Calculated properties

Q: What does RPBE give for Ca2 P2 Pb1 (P-4m2, tetragonal) (remark: doubtful: the gap is so narrow that the bands may be inverted)?
A: The electron effective mass is 0.50 m_e.

Task: estimate the GGA-PBE result for In2 N4 Sc1 Y1 (C2, monoclinic).
Answer: electron effective mass 0.13 m_e

Q: What does r²SCAN give for Ge1 O8 Sn3 (Immm, orthorhombic) (+0.5% (100) biaxial strain)?
A: The electron effective mass is 0.22 m_e.

Q: What does r²SCAN+D3(BJ) give for Cd2 I6 Pb1 (R3m, rhombohedral)?
A: The electron effective mass is 0.45 m_e.

Task: estimate the GGA-PBEsol result for Li2ClF (P4/mmm).
Answer: electron effective mass 0.54 m_e

Q: What does rev-vdW-DF2 give for Ge2 S1 Se1 (Pmn21, orthorhombic)?
A: The electron effective mass is 0.27 m_e.

Task: estimate the PW91 result for In1 N4 Sc2 Y1 (Pmm2, orthorhombic).
Answer: electron effective mass 0.27 m_e

Task: estimate the r²SCAN+rVV10 result for Pb2SnHf3O9 (P-3m1).
Answer: electron effective mass 0.28 m_e

Q: What does r²SCAN give for alpha-magnesium sulphate (-1% (001) biaxial strain)?
A: The electron effective mass is 0.49 m_e.

Q: What does MS2 give for Sc2InGaO6 (P-3m1)?
A: The electron effective mass is 0.30 m_e.

Task: estimate the PBEsol+D3(BJ) result for Al1 Cu2 In1 Te4 (I-4, tetragonal).
Answer: electron effective mass 0.05 m_e

Q: What does GGA-PBEsol give for Al2 Ba3 O8 Ti1 (Cm, monoclinic) (remark: doubtful)?
A: The electron effective mass is 3.68 m_e.

Task: estimate the GGA-PBEsol result for Ga2 In1 N7 Sc2 Y2 (Imm2, orthorhombic) (-1% (010) biaxial strain) (remark: doubtful).
Answer: electron effective mass 0.71 m_e

Task: estimate the rev-vdW-DF2 result for hexagonal boron nitride (ε_[11-20] = -1.6%, uniaxial) (remark: doubtful: the cell may not be fully relaxed).
Answer: electron effective mass 0.52 m_e

Task: estimate the GGA-PBEsol result for Ag2 Nb1 O6 Ta1 (R-3, rhombohedral).
Answer: electron effective mass 0.44 m_e

Q: What does GGA-PBEsol give for Al1 Lu1 O7 Zr2 (Imma, orthorhombic)?
A: The electron effective mass is 0.41 m_e.

Task: estimate the GLLB-SC result for Mo1 Te4 W1 (P-6m2, hexagonal) (-0.75% (0001) biaxial strain).
Answer: electron effective mass 0.45 m_e

Q: What does r²SCAN give for Li7 O6 Ta1 (R3, rhombohedral) (+0.5% (0001) biaxial strain) (remark: doubtful)?
A: The electron effective mass is 2.71 m_e.

Q: What does GGA-PBE give for zinc silicon nitride (P3m1, trigonal)?
A: The electron effective mass is 0.24 m_e.

Q: What does GGA-PBE give for O5 Sb1 Ta1 (P2/m, monoclinic)?
A: The electron effective mass is 0.29 m_e.

Task: estimate the DFT-LDA result for Hf1 O6 Pb2 Zr1 (R3m, rhombohedral) ([0001] axis strained by +1.6%, remaining dimensions unchanged).
Answer: electron effective mass 0.34 m_e

Q: What does r²SCAN give for S5 Se3 W4 (Pm, monoclinic) (+1% (001) biaxial strain)?
A: The electron effective mass is 0.43 m_e.

Task: estimate the DFT-LDA result for Nb1 O5 Ta1 (Pm, monoclinic) (remark: doubtful).
Answer: electron effective mass 0.52 m_e

Task: estimate the GGA-PBEsol result for In2Al2P3Sb (Amm2) (Ima2 order).
Answer: electron effective mass 0.12 m_e